- Bi2Ca4O (P21/m, No. 11): r2SCAN+rVV10 shifted to the HSE06 gap computed absorption edge offset above Eg 0.25 eV, direct absorption edge (α = 10 μm⁻¹) 1.90 eV, direct absorption coefficient at 589 nm 18 per μm, ideal solar conversion efficiency of a 0.5 micron thick PV cell without phonon-assisted absorption 15.2 %